Simulation summary

binary-encounter-Bethe (BEB) theory on Hartree-Fock orbitals with an ωB97M-V threshold predicts that gaseous GeH2(PH3) (name: dihydrido(phosphine)germanium) (remark: not checked against measurements) has a σ_ion (total, electron impact, 10 eV) of 0.623 Å², a σ_ion (total, electron impact, 12 eV) of 1.45 Å², a σ_ion (total, electron impact, 15 eV) of 3.03 Å², a σ_ion (total, electron impact, 20 eV) of 5.37 Å², a σ_ion (total, electron impact, 30 eV) of 8.24 Å² and a σ_ion (total, electron impact, 50 eV) of 9.80 Å².

PBEsol ΔSCF on r2SCAN+rVV10 geometries gives a surface Si atom (bonded to 3 Si, and to N of the adsorbate; 0.4 Å below the adsorbate-free surface's top heavy atom; one of 2 alike) beside intact adsorbed HfCp(NMe2)3 on pristine p(2×2)-reconstructed Si(100) with buckled dimers (coverage 0.85 per nm²) (remark: its lab check passed, but had no case like this; partly dissociated, with a bond stretched by over 18%) a Si 2p3/2 core ionization energy (relative to the vacuum level of the surface with no adsorbate, calibrated using one experimental peak) of 104.80 eV and a Si 2p3/2 core-level shift with respect to the substrate line of 0.46 eV.

HSE06 (relaxed in HSE06) + transition-state theory with r2SCAN prefactors gives O vacancy in amorphous In–Ga–Zn–O with a cation ratio In:Ga:Zn of 4:1:1 (174-atom sample no. 5) (remark: a learned potential made the glass; not checked against measurements; the highest saddle's energy is only estimated; a lower path may be missing) a log10 diffusion coefficient (cm²/s) of the defect with charge +2 at T = 100 °C of -22.2, a log10 diffusion coefficient (cm²/s) of the defect with charge +2 at T = 200 °C of -17.5, a log10 diffusion coefficient (cm²/s) of the defect with charge +2 at T = 300 °C of -14.5 and a log10 diffusion coefficient (cm²/s) of the defect with charge +2 at T = 400 °C of -12.4.

PBEsol on rescaled r2SCAN geometries gives one N atom captured by the Si monovacancy in orthorhombic IrSi in Pnma (N next to 4 Ir, host Ir displaced off the lattice sites, including the vacancy's formation, N taken from N2 gas, removed Si referred to the pure element) (remark: not checked against measurements) a solution energy without ZPE correction of 4.14 eV and an E_sol incl. r2SCAN ZPE of 4.17 eV.

LDA gives perovskite SrHfO3 with 2 Nb for Hf and 1 Sr vacancy in 8 formula units (lowest arrangement found, stress-free, space group P1, pseudocubic axes a ≤ b ≤ c) (remark: the same calculation in PBEsol on the r2SCAN+rVV10 structure missed its lab check) an a-axis high-frequency permittivity ε∞ of 4.70, a high-frequency dielectric constant along b of 4.69 and a c-axis electronic dielectric constant of 4.75.

HSE06 gives Ba on Al's site in wurtzite AlN in P63mc (charge -1) (remark: from a small supercell, whose images affect the defect strongly) a d_Ba–N (3 nearest N) of 2.35 Å, a Ba–N bond-stretching force constant (3 nearest N neighbours) of 9.1 eV/Å², a distance between Ba and its 4th closest N neighbour of 2.46 Å and a k_stretch(Ba–N) for the 4th nearest N of 6.8 eV/Å².

r²SCAN gives the Cu adatom on the Al-terminated (111̄) surface of C2/m CuAl (top atoms shifted to the lowest form found in the cut's own cell, cell with β = 125°) (remark: not checked against measurements; another, rearranged cut of this plane is lower; this form of the face wouldn't be stable in equilibrium) an E_f^eff at 300 °C (relative to stoichiometric bulk) of 0.40 eV.

RPBE + Boltzmann transport predicts that hexagonal Ti₅Si₃ in P6₃/mcm (remark: the same calculation in r2SCAN missed its lab check) has a ρa(373 K), phonon-limited of 87.5 μΩ-cm, an electrical resistivity due to phonon scattering at 373 K, current along c of 43.9 μΩ-cm and a direction-averaged phonon-limited resistivity at 373 K of 65.8 μΩ-cm.